DFT results

In experiments on GaAs (F-43m), the hole mass is 0.5 m_e (averaged).
Task: estimate the HSE06 with spin-orbit coupling where it matters, averaged at 300 K, over all directions result for zinc-blende GaAs (space group F-43m).
Answer: mean hole mass in HSE06 0.38 mₑ

Task: estimate the RPBE result for a Fe₆BP(201̄) slab (space group C2) (remark: on (20−1), next to B and Fe).
Answer: barrier to splitting adsorbed N2 in RPBE 1.91 eV, barrier to splitting gaseous N2 in RPBE 1.62 eV, energy of N2's fragments side by side in RPBE -0.06 eV and transition-state energy for splitting N2 in RPBE 1.623 eV

Q: What does r2SCAN+rVV10 give for LiMgInO3 (space group Imm2)?
A: The magnetic moment is 0.00 μB per atom.

Task: estimate the r2SCAN+U result for Cu2MgO4 (space group I41/amd).
Answer: formation energy -1.23 eV per atom

Task: estimate the DFT-r2SCAN result for a PtCuIn₄(201) slab (space group P4/mmm).
Answer: surface energy 0.92 J/m²

Task: estimate the r2SCAN+rVV10 result for CuScS₂ (space group P3m1).
Answer: shear modulus 41 GPa and Young's modulus 107 GPa

Q: What does r2SCAN+rVV10 give for Zn₃MnS₄ (space group P3m1)?
A: The density is 3.98 g/cm³, the energy above competing phases is 11 meV/atom and the cohesive energy is 3.60 eV/atom.

Task: estimate the DFT-r2SCAN result for TiPt12In3 (space group P4/mmm).
Answer: formation energy -0.58 eV per atom